First-principles data

r²SCAN with half a core hole run on a-InGaZnO₄ at a low density of 5.53 g/cm³, O atom (neighbours Zn at 1.90 Å (which has 4 O), Ga at 1.96 Å (6 O), In at 2.09 Å (6 O)), melt-quench model no. 7, without defects, 1 eV smearing, energy calibration from the experimental ZnO peak position (remark: not checked against measurements; a learned potential made the glass) finished: maximum cross-section σ_max of the 1st of 4 O K-edge absorption peaks = 1.03 Mb, σ_peak (O K-edge, 2nd of 4 peaks) = 0.76 Mb, peak absorption cross section σ_peak at the oxygen K edge (3rd peak out of 4) = 0.84 Mb, O K-edge XAS peak cross-section (peak 4 of 4) = 0.50 Mb
LAK with a full core hole on r²SCAN geometries run on a-InGaZnO (In:Ga:Zn = 1:4:1), O atom (neighbours Ga at 1.84 Å (which has 4 O), Ga at 1.88 Å (5 O), Ga at 1.93 Å (5 O)), melt-quench model no. 8, without defects, 1 eV smearing, energy calibration from the experimental ZnO peak position (remark: not checked against measurements; a learned potential made the glass) finished: maximum cross-section σ_max of the 1st of 2 O K-edge absorption peaks = 1.14 Mb, σ_peak (O K-edge, 2nd of 2 peaks) = 0.77 Mb
r²SCAN with a full core hole run on amorphous gallium zinc oxide with an atomic Ga:Zn ratio of 1:1, mean spectrum of 8 random O atoms, melt-quench model no. 6, without defects, 1 eV smearing, energy calibration from the experimental ZnO peak position (remark: not checked against measurements; a learned potential made the glass) finished: absorption cross-section at the only O K-edge peak = 1.13 Mb
r²SCAN with a full core hole run on amorphous In-Ga oxide (In:Ga = 1:1), O atom (neighbours Ga at 1.85 Å (which has 4 O), Ga at 1.88 Å (4 O), Ga at 1.95 Å (4 O)), defect-free, quenched sample 7, 1 eV broadening, energy scale calibrated to ZnO's measured peak (remark: not checked against measurements; a learned potential made the glass) finished: maximum cross-section σ_max of the 1st of 3 O K-edge absorption peaks = 1.49 Mb, σ_peak (O K-edge, 2nd of 3 peaks) = 0.79 Mb, peak absorption cross section σ_peak at the oxygen K edge (3rd peak out of 3) = 0.38 Mb
r²SCAN with half a core hole run on amorphous indium zinc oxide with an atomic In:Zn ratio of 5:1, O atom (neighbours Zn at 1.97 Å (which has 4 O), In at 2.10 Å (5 O), Zn at 2.10 Å (4 O), In at 2.33 Å (6 O); 1.61 Å from the defect) at an O vacancy (charge +2; the missing O was bonded to 1 In and 2 Zn; nearest metals Zn at 2.0 Å, Zn at 2.1 Å, In at 2.3 Å, Zn at 3.2 Å and In at 3.6 Å), 1 eV line broadening, absolute energy scale set by the measured peak of ZnO (remark: not checked against measurements; a learned potential made the glass) finished: maximum cross-section σ_max of the 1st of 3 O K-edge absorption peaks = 1.08 Mb, σ_peak (O K-edge, 2nd of 3 peaks) = 0.91 Mb, peak absorption cross section σ_peak at the oxygen K edge (3rd peak out of 3) = 0.76 Mb
LAK with a full core hole on r²SCAN geometries run on amorphous indium gallium oxide with an atomic In:Ga ratio of 2:1, O atom (neighbours Ga at 1.86 Å (which has 4 O), In at 2.06 Å (6 O), In at 2.09 Å (6 O)), melt-quench model no. 7, without defects, 1 eV smearing, energy calibration from the experimental ZnO peak position (remark: not checked against measurements; a learned potential made the glass) finished: maximum cross-section σ_max of the 1st of 3 O K-edge absorption peaks = 0.82 Mb, σ_peak (O K-edge, 2nd of 3 peaks) = 0.85 Mb, peak absorption cross section σ_peak at the oxygen K edge (3rd peak out of 3) = 0.72 Mb
r²SCAN with a full core hole run on amorphous indium gallium oxide with an atomic In:Ga ratio of 1:2, O atom (of a hydroxyl; neighbours Ga at 1.86 Å (which has 5 O), In at 2.28 Å (5 O); H at 0.973 Å; 0.97 Å from the defect) at interstitial H (charge +1; as a hydroxyl; nearest metals Ga at 2.5 Å, In at 2.9 Å, In at 2.9 Å, Ga at 3.0 Å and Ga at 3.2 Å), 1 eV line broadening, absolute energy scale set by the measured peak of ZnO (remark: not checked against measurements; a learned potential made the glass; the structure isn't a minimum in HSE06) finished: maximum cross-section σ_max of the 1st of 2 O K-edge absorption peaks = 1.46 Mb, σ_peak (O K-edge, 2nd of 2 peaks) = 0.71 Mb
LAK with a full core hole on r²SCAN geometries run on amorphous gallium zinc oxide with an atomic Ga:Zn ratio of 1:2, O atom (neighbours Ga at 1.86 Å (which has 4 O), Zn at 1.93 Å (4 O), Zn at 1.95 Å (4 O)), melt-quench model no. 4, without defects, 1 eV smearing, energy calibration from the experimental ZnO peak position (remark: not checked against measurements; a learned potential made the glass) finished: maximum cross-section σ_max of the 1st of 4 O K-edge absorption peaks = 1.04 Mb, σ_peak (O K-edge, 2nd of 4 peaks) = 1.03 Mb, peak absorption cross section σ_peak at the oxygen K edge (3rd peak out of 4) = 0.81 Mb, O K-edge XAS peak cross-section (peak 4 of 4) = 0.39 Mb
r²SCAN with half a core hole run on amorphous gallium zinc oxide with an atomic Ga:Zn ratio of 2:1, O atom (neighbours Ga at 1.81 Å (which has 4 O), Ga at 1.84 Å (4 O), Ga at 1.90 Å (5 O)), melt-quench model no. 1, without defects, 1 eV smearing, energy calibration from the experimental ZnO peak position (remark: not checked against measurements; a learned potential made the glass) finished: maximum cross-section σ_max of the 1st of 2 O K-edge absorption peaks = 0.95 Mb, σ_peak (O K-edge, 2nd of 2 peaks) = 1.35 Mb
r²SCAN with a full core hole run on amorphous In-Ga-Zn oxide (In:Ga:Zn = 2:3:1), O atom (of a hydroxyl; neighbours In at 2.18 Å (which has 6 O), In at 2.35 Å (6 O), In at 2.36 Å (6 O); H at 0.974 Å; 0.97 Å from the defect) at interstitial H (charge +1; as a hydroxyl; nearest metals In at 2.7 Å, In at 2.8 Å, In at 2.9 Å, In at 2.9 Å and In at 3.0 Å), 1 eV broadening, energy scale calibrated to ZnO's measured peak (remark: not checked against measurements; a learned potential made the glass) finished: maximum cross-section σ_max of the 1st of 3 O K-edge absorption peaks = 1.35 Mb, σ_peak (O K-edge, 2nd of 3 peaks) = 1.04 Mb, peak absorption cross section σ_peak at the oxygen K edge (3rd peak out of 3) = 0.48 Mb
r²SCAN with half a core hole run on amorphous In-Ga-Zn oxide (In:Ga:Zn = 1:1:2), O atom (neighbours Zn at 1.88 Å (which has 3 O), Zn at 1.93 Å (5 O), Zn at 1.94 Å (4 O); 3.32 Å from the defect) at an O vacancy (charge 0; the missing O was bonded to 2 In and 2 Zn; nearest metals Zn at 1.7 Å, In at 2.0 Å, In at 2.1 Å, Zn at 2.4 Å and In at 3.2 Å), 1 eV broadening, energy scale calibrated to ZnO's measured peak (remark: not checked against measurements; a learned potential made the glass) finished: maximum cross-section σ_max of the 1st of 3 O K-edge absorption peaks = 0.96 Mb, σ_peak (O K-edge, 2nd of 3 peaks) = 0.93 Mb, peak absorption cross section σ_peak at the oxygen K edge (3rd peak out of 3) = 0.66 Mb
r²SCAN with half a core hole run on a-InGaZnO (In:Ga:Zn = 1:3:2), O atom (of a hydroxyl; neighbours Ga at 1.95 Å (which has 5 O), Ga at 1.99 Å (5 O); H at 0.974 Å; 0.97 Å from the defect) at interstitial H (charge +1; as a hydroxyl; nearest metals Ga at 2.5 Å, Ga at 2.5 Å, Ga at 3.3 Å, Zn at 3.4 Å and Ga at 3.5 Å), 1 eV line broadening, absolute energy scale set by the measured peak of ZnO (remark: not checked against measurements; a learned potential made the glass) finished: maximum cross-section σ_max of the 1st of 2 O K-edge absorption peaks = 1.28 Mb, σ_peak (O K-edge, 2nd of 2 peaks) = 0.64 Mb
r²SCAN with half a core hole run on a-InGaZnO (In:Ga:Zn = 2:2:1), O atom (of a hydroxyl; neighbours Zn at 1.99 Å (which has 4 O), In at 2.15 Å (6 O); H at 0.986 Å; 0.99 Å from the defect) at interstitial H (charge +1; as a hydroxyl; nearest metals Zn at 2.3 Å, Zn at 2.5 Å, In at 2.7 Å, Ga at 2.9 Å and Ga at 3.0 Å), 1 eV line broadening, absolute energy scale set by the measured peak of ZnO (remark: not checked against measurements; a learned potential made the glass; includes a lasting rearrangement of the glass) finished: maximum cross-section σ_max of the 1st of 3 O K-edge absorption peaks = 0.61 Mb, σ_peak (O K-edge, 2nd of 3 peaks) = 0.88 Mb, peak absorption cross section σ_peak at the oxygen K edge (3rd peak out of 3) = 1.40 Mb
r²SCAN with half a core hole run on a-InGaZnO (In:Ga:Zn = 1:3:6), O atom (neighbours Ga at 1.86 Å (which has 4 O), Zn at 2.02 Å (4 O), Zn at 2.03 Å (4 O), Zn at 2.11 Å (4 O)), melt-quench model no. 8, without defects, 1 eV smearing, energy calibration from the experimental ZnO peak position (remark: not checked against measurements; a learned potential made the glass) finished: maximum cross-section σ_max of the 1st of 4 O K-edge absorption peaks = 1.26 Mb, σ_peak (O K-edge, 2nd of 4 peaks) = 1.60 Mb, peak absorption cross section σ_peak at the oxygen K edge (3rd peak out of 4) = 0.45 Mb, O K-edge XAS peak cross-section (peak 4 of 4) = 0.56 Mb
r²SCAN with half a core hole run on amorphous In-Ga-Zn oxide (In:Ga:Zn = 1:2:1), O atom (neighbours Ga at 1.82 Å (which has 4 O), Ga at 1.85 Å (4 O), Zn at 1.97 Å (4 O)), defect-free, quenched sample 5, 1 eV broadening, energy scale calibrated to ZnO's measured peak (remark: not checked against measurements; a learned potential made the glass) finished: maximum cross-section σ_max of the 1st of 4 O K-edge absorption peaks = 1.10 Mb, σ_peak (O K-edge, 2nd of 4 peaks) = 1.14 Mb, peak absorption cross section σ_peak at the oxygen K edge (3rd peak out of 4) = 0.89 Mb, O K-edge XAS peak cross-section (peak 4 of 4) = 0.56 Mb
LAK with a full core hole on r²SCAN geometries run on amorphous indium gallium oxide with an atomic In:Ga ratio of 1:5, O atom (neighbours Ga at 1.88 Å (which has 4 O), Ga at 1.88 Å (4 O), Ga at 1.94 Å (4 O); 2.22 Å from the defect) at an O vacancy (charge +2; the missing O was bonded to 2 In and 2 Ga; nearest metals Ga at 1.7 Å, Ga at 2.2 Å, In at 2.5 Å, In at 2.9 Å and Ga at 3.1 Å), 1 eV line broadening, absolute energy scale set by the measured peak of ZnO (remark: not checked against measurements; a learned potential made the glass; includes a lasting rearrangement of the glass) finished: maximum cross-section σ_max of the 1st of 3 O K-edge absorption peaks = 1.60 Mb, σ_peak (O K-edge, 2nd of 3 peaks) = 0.74 Mb, peak absorption cross section σ_peak at the oxygen K edge (3rd peak out of 3) = 0.39 Mb
LAK with a full core hole on r²SCAN geometries run on amorphous In-Ga-Zn oxide (In:Ga:Zn = 4:2:3), O atom (neighbours In at 2.08 Å (which has 5 O), Zn at 2.17 Å (4 O), In at 2.17 Å (5 O), In at 2.23 Å (6 O); 2.51 Å from the defect) at an O vacancy (charge 0; the missing O was bonded to 1 In, 1 Ga and 2 Zn; nearest metals Ga at 1.5 Å, Zn at 1.7 Å, Zn at 2.1 Å, In at 2.4 Å and Zn at 3.4 Å), 1 eV broadening, energy scale calibrated to ZnO's measured peak (remark: not checked against measurements; a learned potential made the glass) finished: maximum cross-section σ_max of the 1st of 4 O K-edge absorption peaks = 1.16 Mb, σ_peak (O K-edge, 2nd of 4 peaks) = 0.52 Mb, peak absorption cross section σ_peak at the oxygen K edge (3rd peak out of 4) = 0.58 Mb, O K-edge XAS peak cross-section (peak 4 of 4) = 0.59 Mb
r²SCAN with half a core hole run on a-InGaZnO (In:Ga:Zn = 3:1:2), O atom (neighbours Zn at 1.97 Å (which has 4 O), In at 2.10 Å (6 O), In at 2.19 Å (4 O), In at 2.42 Å (7 O); 3.58 Å from the defect) at an O vacancy (charge 0; the missing O was bonded to 3 In and 1 Ga; nearest metals In at 1.9 Å, In at 2.1 Å, In at 2.3 Å, Ga at 2.9 Å and Zn at 3.3 Å), 1 eV line broadening, absolute energy scale set by the measured peak of ZnO (remark: not checked against measurements; a learned potential made the glass) finished: maximum cross-section σ_max of the 1st of 4 O K-edge absorption peaks = 0.92 Mb, σ_peak (O K-edge, 2nd of 4 peaks) = 1.03 Mb, peak absorption cross section σ_peak at the oxygen K edge (3rd peak out of 4) = 0.75 Mb, O K-edge XAS peak cross-section (peak 4 of 4) = 0.44 Mb
LAK with a full core hole on r²SCAN geometries run on a-InGaZnO (In:Ga:Zn = 10:1:1), O atom (neighbours In at 2.05 Å (which has 5 O), In at 2.07 Å (6 O), In at 2.12 Å (5 O)), melt-quench model no. 5, without defects, 1 eV smearing, energy calibration from the experimental ZnO peak position (remark: not checked against measurements; a learned potential made the glass) finished: maximum cross-section σ_max of the 1st of 2 O K-edge absorption peaks = 1.08 Mb, σ_peak (O K-edge, 2nd of 2 peaks) = 0.58 Mb
LAK with a full core hole on r²SCAN geometries run on a-InGaZnO (In:Ga:Zn = 2:1:1), O atom (neighbours Ga at 1.92 Å (which has 4 O), In at 2.11 Å (5 O), In at 2.17 Å (5 O), In at 2.27 Å (6 O)), melt-quench model no. 5, without defects, 1 eV smearing, energy calibration from the experimental ZnO peak position (remark: not checked against measurements; a learned potential made the glass) finished: maximum cross-section σ_max of the 1st of 2 O K-edge absorption peaks = 1.19 Mb, σ_peak (O K-edge, 2nd of 2 peaks) = 0.61 Mb
LAK with a full core hole on r²SCAN geometries run on amorphous indium zinc oxide with an atomic In:Zn ratio of 1:5, O atom (neighbours Zn at 1.96 Å (which has 4 O), Zn at 2.01 Å (4 O), Zn at 2.04 Å (4 O), In at 2.17 Å (3 O); 2.91 Å from the defect) at an O vacancy (charge 0; the missing O was bonded to 2 In and 2 Zn; nearest metals In at 1.7 Å, Zn at 1.9 Å, Zn at 2.1 Å, In at 2.9 Å and Zn at 3.2 Å), 1 eV line broadening, absolute energy scale set by the measured peak of ZnO (remark: not checked against measurements; a learned potential made the glass; it may ionize in a larger cell) finished: maximum cross-section σ_max of the 1st of 3 O K-edge absorption peaks = 0.94 Mb, σ_peak (O K-edge, 2nd of 3 peaks) = 1.07 Mb, peak absorption cross section σ_peak at the oxygen K edge (3rd peak out of 3) = 0.42 Mb
LAK with a full core hole on r²SCAN geometries run on amorphous In-Ga-Zn oxide (In:Ga:Zn = 3:2:1), O atom (of a hydroxyl; neighbours In at 2.09 Å (which has 5 O), In at 2.19 Å (6 O); H at 0.985 Å; 0.98 Å from the defect) at interstitial H (charge +1; as a hydroxyl; nearest metals In at 2.5 Å, In at 2.7 Å, In at 2.7 Å, In at 2.9 Å and Ga at 2.9 Å), 1 eV broadening, energy scale calibrated to ZnO's measured peak (remark: not checked against measurements; a learned potential made the glass) finished: maximum cross-section σ_max of the 1st of 3 O K-edge absorption peaks = 1.03 Mb, σ_peak (O K-edge, 2nd of 3 peaks) = 1.32 Mb, peak absorption cross section σ_peak at the oxygen K edge (3rd peak out of 3) = 0.33 Mb
r²SCAN with half a core hole run on amorphous indium zinc oxide with an atomic In:Zn ratio of 1:3, O atom (neighbours Zn at 1.92 Å (which has 4 O), Zn at 1.94 Å (4 O), Zn at 1.95 Å (4 O), Zn at 2.19 Å (4 O)), melt-quench model no. 6, without defects, 1 eV smearing, energy calibration from the experimental ZnO peak position (remark: not checked against measurements; a learned potential made the glass) finished: maximum cross-section σ_max of the 1st of 3 O K-edge absorption peaks = 1.32 Mb, σ_peak (O K-edge, 2nd of 3 peaks) = 0.73 Mb, peak absorption cross section σ_peak at the oxygen K edge (3rd peak out of 3) = 0.61 Mb
r²SCAN with a full core hole run on amorphous gallium zinc oxide with an atomic Ga:Zn ratio of 1:5, O atom (neighbours Zn at 1.94 Å (which has 4 O), Zn at 1.95 Å (4 O), Zn at 2.00 Å (4 O), Zn at 2.16 Å (5 O)), melt-quench model no. 7, without defects, 1 eV smearing, energy calibration from the experimental ZnO peak position (remark: not checked against measurements; a learned potential made the glass) finished: maximum cross-section σ_max of the 1st of 2 O K-edge absorption peaks = 1.11 Mb, σ_peak (O K-edge, 2nd of 2 peaks) = 0.46 Mb